Relaxed structures from a DFT study of these cases:
- an O vacancy with added F near the interface of SiO2 on the polar faces of 4H-SiC (model 3)
- an O vacancy near the interface of SiO2 on the polar faces of 4H-SiC (model 3)

They can include metastable forms and reference structures, such as a clean host or a free molecule. Learned potentials proposed many of the starting structures, and made any amorphous part.

A periodic cell (C91FH8O61Si119, net moment 1 μB), relaxed in r2SCAN:
280
Lattice="11.0972 0 0 -0.4268 11.089 0 -0.2774 0.1456 26.3739" pbc="T T T"
C 4.122 4.498 0.593
C 3.27 7.487 0.579
C 0.035 0.054 0.736
C 8.029 0.789 0.66
C 5.027 1.527 0.686
C 1.957 2.185 0.74
C 10.127 3.013 0.716
C 7.134 3.766 0.665
C 1.153 5.222 0.732
C 6.31 6.71 0.747
C 5.506 9.646 0.665
C 9.296 5.968 0.78
C 0.331 8.174 0.779
C 8.507 8.985 0.809
C 2.413 10.411 0.829
Si 3.714 2.753 1.224
Si 9.77 1.264 1.264
Si 6.735 2.029 1.298
Si 0.724 3.499 1.324
Si 8.848 4.244 1.31
Si 5.849 4.983 1.294
Si 2.863 5.74 1.255
Si 8.027 7.205 1.331
Si 5.01 7.942 1.29
Si 4.187 10.886 1.271
Si -0.106 6.457 1.356
Si 2.026 8.659 1.365
Si 10.227 9.447 1.395
Si 7.171 10.185 1.359
Si 1.623 0.545 1.609
C 9.728 1.276 3.188
C 6.726 2.022 3.187
C 3.721 2.761 3.153
C 0.746 3.498 3.217
C 8.853 4.237 3.204
C 5.858 4.981 3.183
C 2.883 5.73 3.167
C -0.098 6.459 3.239
C 8.015 7.217 3.217
C 5.008 7.941 3.187
C 7.163 10.164 3.23
C 4.168 10.888 3.187
C 2.038 8.666 3.251
C 10.175 9.426 3.272
C 1.613 0.543 3.398
Si 6.3 0.298 3.84
Si 8.438 2.509 3.827
Si 5.436 3.256 3.81
Si 2.457 4.001 3.818
Si 7.575 5.476 3.826
Si 4.582 6.215 3.822
Si 6.722 8.432 3.839
Si 3.343 1.048 3.875
Si 0.31 1.793 3.897
Si 10.564 4.736 3.85
Si 1.609 6.943 3.862
Si 9.725 7.695 3.868
Si 3.742 9.169 3.852
Si 0.766 9.886 3.936
Si 8.878 10.653 3.863
C 6.301 0.294 5.733
C 8.437 2.511 5.726
C 5.444 3.255 5.71
C 2.463 3.999 5.723
C 10.572 4.738 5.745
C 7.577 5.476 5.723
C 4.587 6.216 5.72
C 6.722 8.428 5.734
C 3.74 9.173 5.748
C 3.33 1.044 5.762
C 0.321 1.786 5.777
C 1.611 6.95 5.755
C 9.719 7.692 5.758
C 0.761 9.9 5.808
C 8.869 10.646 5.756
Si 6.725 2.021 6.346
Si 8.863 4.243 6.348
Si 5.866 4.983 6.343
Si 1.611 0.552 6.399
Si 9.713 1.284 6.379
Si 3.743 2.773 6.362
Si 0.758 3.513 6.379
Si 2.888 5.72 6.369
Si -0.096 6.463 6.382
Si 8.008 7.199 6.361
Si 5.015 7.936 6.366
Si 2.041 8.668 6.404
Si 10.143 9.412 6.403
Si 7.157 10.149 6.367
Si 4.173 10.893 6.378
C 6.724 2.017 8.23
C 3.737 2.771 8.243
C 8.87 4.248 8.228
C 5.864 4.984 8.23
C 8.014 7.201 8.246
C 1.607 0.552 8.292
C 9.719 1.279 8.254
C 0.763 3.511 8.268
C 2.884 5.722 8.261
C -0.09 6.472 8.274
C 5.011 7.933 8.256
C 2.037 8.673 8.293
C 10.145 9.414 8.29
C 7.159 10.141 8.255
C 4.165 10.891 8.26
Si 7.157 3.752 8.834
Si 10.99 0.05 8.923
Si 8.014 0.783 8.87
Si 5.007 1.535 8.87
Si 2.044 2.281 8.914
Si 10.144 3.006 8.87
Si 4.154 4.487 8.883
Si 1.181 5.237 8.912
Si 9.299 5.977 8.878
Si 6.309 6.711 8.865
Si 3.308 7.437 8.919
Si 0.33 8.193 8.94
Si 8.444 8.914 8.916
Si 5.447 9.658 8.884
Si 2.46 10.4 8.917
C 8.018 0.775 10.744
C 10.138 3.008 10.744
C 7.159 3.756 10.699
C 6.316 6.715 10.745
C 5 1.534 10.757
C 2.056 2.29 10.819
C 4.146 4.489 10.78
C 1.175 5.235 10.811
C 9.315 5.984 10.766
C 3.3 7.432 10.831
C 8.454 8.904 10.832
C 5.446 9.652 10.771
C 2.455 10.407 10.81
C 10.556 11.133 10.825
C 0.337 8.205 10.863
Si 6.73 2.02 11.289
Si 8.875 4.249 11.313
Si 5.873 4.986 11.306
Si 1.589 0.572 11.44
Si 9.711 1.306 11.445
Si 0.73 3.491 11.415
Si 8.022 7.161 11.435
Si 5.024 7.921 11.39
Si 7.162 10.146 11.389
Si 4.17 10.892 11.391
Si 3.763 2.778 11.461
Si 2.868 5.699 11.469
Si -0.086 6.474 11.458
Si 2.05 8.699 11.487
Si 10.149 9.433 11.506
C 6.71 2.006 13.101
C 8.9 4.258 13.14
C 5.854 4.993 13.123
C 1.646 0.565 13.34
C 0.716 3.565 13.317
C 5.028 7.888 13.267
C 7.144 10.114 13.269
C 4.198 10.886 13.281
C 9.582 1.308 13.409
C 2.867 5.682 13.441
C -0.067 6.497 13.382
C 8.025 7.117 13.366
C 2.082 8.719 13.43
Si 0.257 1.792 13.485
C 3.789 2.785 13.456
C 10.154 9.468 13.479
Si 6.33 0.339 13.776
Si 6.739 8.359 13.847
Si 3.377 1.023 13.928
Si 8.269 2.662 13.883
Si 5.645 3.311 13.895
Si 10.506 4.777 13.886
Si 7.531 5.274 13.887
Si 4.635 6.148 13.862
Si 2.394 3.925 14.033
Si 1.645 6.996 14.034
Si 9.712 7.692 14.014
Si 3.854 9.164 13.964
Si 8.775 10.661 14.016
Si 0.809 9.983 14.064
C 7.149 3.75 15.12
O 6.449 0.55 15.397
F 0.047 1.927 15.476
O 10.205 4.827 15.525
O 4.849 5.95 15.478
H 9.702 7.655 15.499
O 6.696 8.261 15.476
O 3.423 0.855 15.561
O 4.212 9.147 15.605
O 2.038 3.607 15.684
O 1.748 7.186 15.679
O 1 10.234 15.718
O 8.465 10.662 15.658
H 7.154 3.741 16.205
Si 5.539 8.751 16.499
Si 7.108 11.097 16.462
Si 2.4 0.141 16.584
Si 1.031 2.681 16.561
Si 10.494 4.895 17.106
Si 4.71 6.051 17.073
Si 1.859 6.747 17.231
O 1.623 1.401 17.296
O 6.289 9.953 17.294
O 7.916 1.198 17.47
O -0.04 3.413 17.504
O 0.604 5.833 17.525
O 3.174 5.864 17.488
O 5.2 7.538 17.516
O 5.511 4.866 17.8
O 2.721 10.541 17.819
O 9.311 5.505 18.027
O 1.82 7.851 18.413
Si 7.605 1.667 18.964
O 7.04 3.18 19.008
Si 5.726 4.101 19.205
O 10.507 7.645 19.428
Si 2.583 10.531 19.434
Si 9.623 6.269 19.456
O 4.468 3.168 19.62
O 6.532 0.681 19.691
Si 0.91 8.215 19.719
O 9 1.615 19.786
O 1.158 9.827 19.837
O 3.837 9.619 19.922
O 8.176 6.672 20.027
O 3.059 0.943 20.058
O 5.978 5.212 20.35
O 10.422 5.16 20.346
O 5.88 7.868 20.513
Si 3.848 2.181 20.76
Si 6.767 6.549 20.799
Si 4.781 8.933 21.045
O 1.361 7.617 21.166
Si 6.281 0.6 21.304
Si 9.054 1.692 21.395
O 5.025 1.541 21.673
O 2.92 3.052 21.747
O 9.415 3.189 21.841
Si 10.358 4.495 21.82
O 5.586 10.158 21.756
O 10.127 0.656 22
O 7.604 1.238 21.986
O 3.813 8.129 22.048
O 2.797 5.698 22.09
Si 2.469 7.274 22.299
O 0.696 4.144 22.445
O 7.098 6.383 22.379
Si 2.299 4.254 22.625
O 9.646 5.582 22.758
O 8.736 9.635 23.249
Si 8.258 5.997 23.429
Si 9.5 11.055 23.442
O 2.01 7.599 23.856
O -0.127 11.016 24.107
O 2.714 4.184 24.204
O 8.663 7.277 24.309
Si 8.054 8.741 24.416
O 9.028 0.835 24.456
O 7.794 4.893 24.484
O 6.447 8.615 24.512
O 5.29 4.153 24.594
O 7.129 2.425 24.655
O 4.073 6.411 24.747
O 3.956 9.115 24.677
O 5.961 11.1 24.654
Si 3.164 7.736 25.047
Si 3.922 4.828 25.102
Si 7.59 0.991 25.183
Si 6.764 3.878 25.188
Si 5.383 9.674 25.184
Si 0.822 0.391 25.556
O 1.363 1.966 25.692
O 8.536 9.443 25.782
O 1.746 10.546 25.777
H 4.757 1.655 25.961
H 9.884 3.182 25.992
H 0.822 5.361 26.006
H 6.05 6.855 26.025
H 9.055 6.128 26.066
H 0.053 8.332 26.055

A periodic cell (C91FH8O61Si119, net moment 1 μB), relaxed in r2SCAN:
280
Lattice="11.0972 0 0 -0.4268 11.089 0 -0.2774 0.1456 26.3739" pbc="T T T"
C 4.126 4.496 0.601
C 3.279 7.482 0.582
C 0.042 0.05 0.736
C 8.036 0.787 0.662
C 5.033 1.523 0.69
C 1.963 2.181 0.742
C 10.133 3.009 0.717
C 7.135 3.761 0.668
C 1.159 5.218 0.735
C 6.317 6.706 0.75
C 5.513 9.644 0.668
C 9.301 5.963 0.78
C 0.337 8.169 0.78
C 8.514 8.982 0.81
C 2.418 10.406 0.829
Si 3.72 2.749 1.226
Si 9.776 1.26 1.264
Si 6.741 2.024 1.301
Si 0.73 3.494 1.325
Si 8.851 4.238 1.309
Si 5.853 4.979 1.298
Si 2.869 5.737 1.259
Si 8.034 7.201 1.331
Si 5.018 7.938 1.291
Si 4.192 10.881 1.272
Si -0.101 6.452 1.357
Si 2.033 8.654 1.364
Si 10.234 9.442 1.395
Si 7.178 10.182 1.36
Si 1.629 0.54 1.609
C 9.735 1.269 3.19
C 6.733 2.015 3.19
C 3.729 2.754 3.156
C 0.752 3.491 3.219
C 8.86 4.23 3.205
C 5.865 4.974 3.187
C 2.89 5.724 3.171
C -0.092 6.452 3.241
C 8.023 7.21 3.219
C 5.016 7.934 3.189
C 7.171 10.157 3.232
C 4.175 10.881 3.189
C 2.045 8.659 3.251
C 10.183 9.419 3.273
C 1.62 0.536 3.399
Si 6.308 0.291 3.84
Si 8.445 2.502 3.828
Si 5.443 3.248 3.812
Si 2.464 3.993 3.82
Si 7.583 5.468 3.829
Si 4.59 6.208 3.824
Si 6.73 8.425 3.84
Si 3.35 1.04 3.876
Si 0.317 1.785 3.897
Si 10.571 4.728 3.851
Si 1.616 6.936 3.862
Si 9.732 7.688 3.87
Si 3.749 9.161 3.852
Si 0.774 9.878 3.935
Si 8.886 10.645 3.864
C 6.311 0.284 5.734
C 8.445 2.501 5.729
C 5.452 3.245 5.714
C 2.47 3.988 5.725
C 10.58 4.728 5.747
C 7.586 5.465 5.727
C 4.596 6.206 5.723
C 6.731 8.418 5.736
C 3.749 9.162 5.748
C 3.338 1.034 5.763
C 0.328 1.777 5.778
C 1.619 6.939 5.755
C 9.728 7.684 5.762
C 0.769 9.89 5.809
C 8.877 10.637 5.757
Si 6.734 2.011 6.348
Si 5.875 4.973 6.345
Si 1.619 0.542 6.397
Si 9.721 1.274 6.379
Si 3.751 2.762 6.363
Si 0.765 3.502 6.38
Si 8.872 4.232 6.354
Si 2.896 5.708 6.369
Si -0.088 6.453 6.382
Si 8.017 7.189 6.364
Si 5.024 7.925 6.366
Si 2.05 8.657 6.401
Si 10.152 9.404 6.406
Si 7.166 10.139 6.367
Si 4.183 10.883 6.376
C 6.734 2.004 8.234
C 3.745 2.758 8.246
C 8.881 4.234 8.238
C 5.874 4.971 8.233
C 8.024 7.188 8.249
C 1.616 0.54 8.291
C 9.726 1.266 8.256
C 0.77 3.499 8.27
C 2.893 5.708 8.26
C -0.081 6.46 8.274
C 5.022 7.92 8.255
C 2.046 8.658 8.289
C 10.155 9.405 8.297
C 7.168 10.128 8.257
C 4.178 10.879 8.257
Si 7.166 3.739 8.839
Si 8.022 0.768 8.87
Si 5.016 1.523 8.872
Si 2.051 2.27 8.913
Si 10.154 2.987 8.876
Si 4.164 4.474 8.886
Si 1.19 5.225 8.909
Si 9.31 5.964 8.883
Si 6.319 6.697 8.869
Si 3.319 7.422 8.915
Si 0.339 8.18 8.939
Si 8.453 8.9 8.918
Si 5.457 9.643 8.884
Si 2.474 10.386 8.902
Si 10.572 11.132 8.926
C 8.02 0.754 10.749
C 7.171 3.74 10.705
C 6.327 6.698 10.749
C 5.008 1.521 10.759
C 2.054 2.274 10.822
C 10.152 2.975 10.758
C 4.155 4.473 10.781
C 1.183 5.225 10.809
C 9.328 5.967 10.772
C 3.311 7.413 10.824
C 8.463 8.888 10.832
C 5.456 9.634 10.772
C 2.476 10.386 10.787
C -0.53 11.136 10.838
C 0.346 8.193 10.859
Si 6.736 2.006 11.295
Si 8.888 4.231 11.321
Si 5.882 4.97 11.315
Si 1.626 0.536 11.412
Si 0.739 3.497 11.408
Si 8.032 7.143 11.441
Si 5.032 7.902 11.393
Si 7.167 10.121 11.396
Si 4.183 10.877 11.39
Si 9.691 1.278 11.452
Si 3.768 2.764 11.469
Si 2.879 5.684 11.47
Si -0.074 6.463 11.468
Si 2.064 8.682 11.472
Si 10.157 9.419 11.507
C 6.734 1.984 13.107
C 8.913 4.242 13.145
C 5.862 4.974 13.133
C 1.656 0.537 13.277
C 0.704 3.51 13.286
C 5.034 7.866 13.269
C 7.154 10.094 13.274
C 4.207 10.874 13.277
C 9.648 1.287 13.408
C 2.868 5.658 13.429
C -0.046 6.478 13.398
C 8.036 7.097 13.371
C 2.098 8.71 13.393
C 3.793 2.769 13.459
C 10.161 9.444 13.465
Si 6.338 0.318 13.78
Si 0.328 1.752 13.823
Si 3.375 1.007 13.92
Si 8.3 2.643 13.887
Si 5.657 3.288 13.904
Si 10.515 4.755 13.903
Si 7.542 5.253 13.894
Si 4.63 6.122 13.869
Si 6.745 8.334 13.857
Si 2.373 3.898 14.035
Si 1.681 6.998 14.027
Si 9.725 7.673 14.019
Si 3.862 9.153 13.958
Si 0.817 9.958 14.026
Si 8.792 10.641 14.017
C 7.169 3.72 15.123
O 6.45 0.529 15.398
O 3.38 0.846 15.548
O 10.201 4.83 15.539
O 4.811 5.912 15.485
H 9.707 7.658 15.502
O 6.687 8.216 15.484
O 1.92 3.606 15.643
O 1.914 7.276 15.643
O 4.224 9.158 15.592
O 0.985 10.194 15.673
O 8.462 10.641 15.653
F 10.42 2.247 15.985
H 7.178 3.716 16.209
Si 2.303 0.173 16.546
Si 0.805 2.717 16.509
Si 5.528 8.727 16.498
Si 7.108 11.072 16.466
Si 10.521 5.024 17.118
Si 4.635 6.031 17.078
O 1.414 1.387 17.162
Si 1.865 6.859 17.209
O 0.433 6.22 17.343
O 6.293 9.92 17.291
O 7.898 1.178 17.471
O 3.09 5.851 17.492
O 5.132 7.524 17.505
O 0.216 3.711 17.651
O 5.452 4.86 17.808
O 2.624 10.624 17.814
O 9.302 5.537 18.06
O 1.877 7.904 18.451
Si 7.59 1.673 18.954
O 7.028 3.187 18.98
Si 5.722 4.113 19.21
O 10.514 7.695 19.444
Si 2.553 10.579 19.43
Si 9.619 6.324 19.47
O 6.511 0.702 19.693
O 4.471 3.192 19.662
Si 0.92 8.251 19.735
O 8.986 1.615 19.774
O 3.827 9.675 19.899
O 1.149 9.861 19.873
O 8.178 6.746 20.043
O 3.037 0.984 20.069
O 6.011 5.233 20.336
O 10.422 5.223 20.368
O 5.849 7.887 20.488
Si 3.839 2.201 20.786
Si 6.761 6.589 20.792
Si 4.761 8.966 21.02
O 1.352 7.633 21.18
Si 6.273 0.617 21.306
Si 9.052 1.7 21.381
O 5.013 1.545 21.693
O 5.583 10.171 21.748
O 2.915 3.066 21.781
O 9.427 3.197 21.81
Si 10.35 4.517 21.818
O 10.124 0.665 21.994
O 7.601 1.254 21.981
O 3.798 8.166 22.031
O 2.808 5.715 22.095
Si 2.471 7.291 22.299
O 7.079 6.428 22.377
O 0.688 4.179 22.451
Si 2.29 4.279 22.636
O 9.611 5.565 22.777
O 8.746 9.64 23.248
Si 8.229 6.016 23.429
Si 9.506 11.062 23.434
O 2.024 7.599 23.864
O -0.12 11.024 24.102
O 2.688 4.214 24.221
O 8.667 7.285 24.311
Si 8.063 8.75 24.416
O 9.036 0.833 24.458
O 7.732 4.934 24.492
O 6.457 8.627 24.515
O 5.263 4.106 24.606
O 7.159 2.437 24.655
O 3.966 9.114 24.681
O 5.961 11.112 24.659
O 4.094 6.408 24.755
Si 3.179 7.732 25.05
Si 3.916 4.826 25.11
Si 7.599 0.995 25.183
Si 6.749 3.876 25.191
Si 5.39 9.68 25.186
Si 0.828 0.389 25.553
O 1.371 1.963 25.695
O 8.548 9.445 25.785
O 1.75 10.542 25.777
H 4.762 1.651 25.964
H 9.89 3.177 25.993
H 0.83 5.357 26.01
H 6.058 6.85 26.029
H 9.06 6.123 26.065
H 0.06 8.326 26.056

A periodic cell (C91FH8O61Si119, charge -1), relaxed in r2SCAN:
280
Lattice="11.0972 0 0 -0.4268 11.089 0 -0.2774 0.1456 26.3739" pbc="T T T"
C 4.122 4.498 0.596
C 3.272 7.485 0.579
C 0.036 0.053 0.734
C 8.03 0.789 0.66
C 5.027 1.525 0.687
C 1.958 2.184 0.739
C 10.128 3.012 0.715
C 7.132 3.764 0.667
C 1.153 5.221 0.73
C 6.311 6.709 0.746
C 5.508 9.646 0.665
C 9.296 5.967 0.778
C 0.332 8.173 0.778
C 8.509 8.985 0.807
C 2.413 10.409 0.827
Si 3.715 2.752 1.228
Si 9.771 1.264 1.266
Si 6.735 2.027 1.303
Si 0.725 3.498 1.326
Si 8.848 4.242 1.312
Si 5.848 4.983 1.298
Si 2.863 5.739 1.26
Si 8.028 7.205 1.331
Si 5.012 7.941 1.294
Si 4.187 10.884 1.275
Si -0.105 6.456 1.357
Si 2.027 8.658 1.367
Si 10.228 9.445 1.398
Si 7.173 10.185 1.362
Si 1.624 0.544 1.609
C 9.729 1.274 3.186
C 6.726 2.019 3.187
C 3.722 2.759 3.152
C 0.747 3.496 3.215
C 8.853 4.235 3.202
C 5.857 4.979 3.182
C 2.884 5.729 3.167
C -0.097 6.457 3.236
C 8.015 7.216 3.213
C 5.009 7.939 3.187
C 2.039 8.664 3.249
C 7.164 10.162 3.229
C 4.169 10.886 3.186
C 10.176 9.423 3.27
C 1.614 0.541 3.396
Si 6.301 0.296 3.845
Si 8.439 2.507 3.83
Si 5.437 3.254 3.814
Si 2.458 3.999 3.822
Si 7.575 5.475 3.829
Si 4.583 6.214 3.827
Si 6.723 8.431 3.843
Si 3.344 1.045 3.879
Si 0.311 1.791 3.9
Si 10.565 4.734 3.853
Si 1.609 6.941 3.866
Si 9.725 7.691 3.87
Si 3.742 9.167 3.856
Si 0.767 9.883 3.938
Si 8.879 10.651 3.867
C 6.302 0.291 5.734
C 8.438 2.508 5.723
C 5.446 3.253 5.709
C 2.464 3.996 5.721
C 10.573 4.735 5.741
C 7.576 5.474 5.718
C 4.587 6.214 5.72
C 6.722 8.426 5.734
C 3.741 9.17 5.748
C 3.331 1.041 5.76
C 0.322 1.783 5.773
C 1.611 6.947 5.755
C 9.719 7.686 5.754
C 0.762 9.896 5.805
C 8.87 10.643 5.753
Si 8.861 4.242 6.349
Si 5.867 4.981 6.348
Si 1.613 0.549 6.404
Si 9.714 1.28 6.384
Si 6.728 2.019 6.353
Si 3.746 2.77 6.365
Si 0.759 3.509 6.384
Si 2.887 5.716 6.376
Si -0.096 6.458 6.388
Si 8.008 7.196 6.366
Si 5.015 7.934 6.372
Si 2.041 8.665 6.41
Si 10.143 9.405 6.403
Si 7.159 10.147 6.374
Si 4.173 10.891 6.385
C 9.721 1.275 8.25
C 6.728 2.014 8.231
C 3.741 2.768 8.238
C 8.867 4.248 8.217
C 5.864 4.981 8.23
C 8.014 7.197 8.246
C 1.609 0.547 8.286
C 0.764 3.507 8.263
C 2.883 5.718 8.261
C -0.09 6.466 8.273
C 5.012 7.931 8.257
C 2.036 8.669 8.293
C 10.144 9.404 8.279
C 7.161 10.139 8.257
C 4.167 10.888 8.26
Si 7.159 3.749 8.84
Si 8.021 0.781 8.888
Si 5.01 1.533 8.878
Si 2.046 2.277 8.918
Si 10.141 3.006 8.868
Si 4.153 4.483 8.888
Si 1.18 5.228 8.926
Si 9.299 5.971 8.884
Si 6.309 6.708 8.87
Si 3.307 7.433 8.926
Si 0.329 8.187 8.945
Si 8.446 8.911 8.92
Si 5.45 9.657 8.892
Si 2.46 10.399 8.928
Si 10.564 11.127 8.921
C 10.124 3.024 10.72
C 7.159 3.754 10.702
C 6.317 6.712 10.746
C 8.04 0.778 10.754
C 5.008 1.531 10.759
C 2.072 2.29 10.803
C 4.146 4.486 10.779
C 1.172 5.219 10.813
C 9.314 5.982 10.77
C 3.3 7.428 10.832
C 8.454 8.9 10.832
C 5.451 9.651 10.775
C 2.453 10.41 10.809
C -0.539 11.099 10.794
C 0.338 8.194 10.864
Si 6.745 2.011 11.296
Si 8.876 4.245 11.321
Si 5.872 4.981 11.309
Si 0.713 3.439 11.44
Si 8.023 7.159 11.439
Si 5.024 7.92 11.391
Si 7.172 10.154 11.394
Si 4.165 10.89 11.393
Si 1.554 0.597 11.459
Si 9.793 1.323 11.48
Si 3.762 2.772 11.463
Si 2.86 5.689 11.47
Si -0.08 6.459 11.464
Si 2.049 8.704 11.484
Si 10.152 9.428 11.503
C 6.707 2.004 13.108
C 8.9 4.253 13.149
C 5.853 4.991 13.124
Si 0.254 1.784 13.311
C 0.715 3.579 13.339
C 5.027 7.884 13.268
C 7.147 10.108 13.274
C 4.202 10.882 13.283
C 1.667 0.55 13.352
C 2.866 5.676 13.438
C -0.068 6.493 13.393
C 8.025 7.114 13.369
C 2.082 8.717 13.425
C 9.563 1.307 13.458
C 3.786 2.782 13.459
C 10.157 9.469 13.479
Si 6.334 0.334 13.775
Si 6.739 8.356 13.848
Si 3.377 1.017 13.932
Si 8.273 2.65 13.897
Si 5.64 3.307 13.897
Si 10.51 4.766 13.903
Si 7.529 5.268 13.892
Si 4.628 6.142 13.857
Si 2.38 3.917 14.045
Si 1.651 6.996 14.026
Si 9.714 7.694 14.013
Si 3.851 9.163 13.959
Si 8.777 10.664 14.029
Si 0.814 9.989 14.067
C 7.139 3.753 15.125
O 6.449 0.533 15.401
O 10.194 4.817 15.549
O 4.825 5.943 15.479
H 9.697 7.657 15.499
O 6.684 8.245 15.479
O 3.436 0.856 15.569
F -0.085 1.998 15.617
O 4.204 9.142 15.605
O 2.033 3.597 15.694
O 1.789 7.209 15.671
O 1.004 10.23 15.728
O 8.459 10.613 15.677
H 7.149 3.74 16.21
Si 5.526 8.739 16.496
Si 7.106 11.07 16.461
Si 2.393 0.159 16.58
Si 0.997 2.691 16.573
Si 10.5 4.924 17.121
Si 4.68 6.044 17.069
Si 1.858 6.784 17.223
O 1.624 1.413 17.301
O 6.277 9.936 17.302
O 7.909 1.175 17.473
O 3.145 5.86 17.502
O 0.541 5.962 17.502
O 5.175 7.529 17.517
O 0.048 3.504 17.594
O 5.486 4.863 17.803
O 2.718 10.557 17.824
O 9.303 5.504 18.056
O 1.845 7.876 18.425
Si 7.596 1.659 18.954
O 7.033 3.173 18.998
Si 5.727 4.104 19.201
O 10.514 7.669 19.441
Si 2.583 10.545 19.431
Si 9.632 6.29 19.461
O 4.472 3.179 19.646
O 6.523 0.684 19.699
Si 0.921 8.232 19.719
O 8.991 1.609 19.782
O 3.836 9.633 19.932
O 1.161 9.843 19.852
O 8.191 6.703 20.047
O 3.062 0.952 20.072
O 6.002 5.217 20.341
O 10.435 5.193 20.368
O 5.88 7.875 20.511
Si 3.85 2.185 20.774
Si 6.775 6.56 20.796
Si 4.781 8.94 21.044
O 1.368 7.629 21.169
Si 6.28 0.604 21.31
Si 9.052 1.694 21.387
O 5.025 1.543 21.69
O 2.921 3.051 21.766
O 9.418 3.193 21.824
Si 10.358 4.501 21.823
O 5.59 10.16 21.764
O 10.128 0.663 22
O 7.606 1.241 21.989
O 2.796 5.699 22.093
O 3.822 8.128 22.051
Si 2.474 7.278 22.299
O 7.093 6.39 22.38
O 0.693 4.145 22.455
Si 2.295 4.258 22.633
O 9.637 5.566 22.779
O 8.737 9.641 23.247
Si 8.248 6.001 23.433
Si 9.501 11.06 23.44
O 2.016 7.598 23.858
O -0.126 11.019 24.105
O 2.704 4.194 24.213
O 8.666 7.284 24.303
Si 8.055 8.747 24.414
O 9.029 0.837 24.456
O 7.766 4.912 24.494
O 6.449 8.621 24.508
O 5.278 4.134 24.598
O 7.14 2.431 24.653
O 4.079 6.409 24.748
O 3.96 9.114 24.677
O 5.961 11.105 24.655
Si 3.919 4.827 25.109
Si 3.169 7.734 25.05
Si 7.592 0.994 25.186
Si 6.755 3.877 25.194
Si 5.384 9.677 25.187
Si 0.822 0.39 25.557
O 1.364 1.964 25.689
O 8.537 9.446 25.78
O 1.746 10.545 25.774
H 4.756 1.654 25.962
H 9.884 3.181 25.99
H 0.825 5.361 26.005
H 6.05 6.853 26.025
H 9.057 6.125 26.064
H 0.055 8.331 26.054
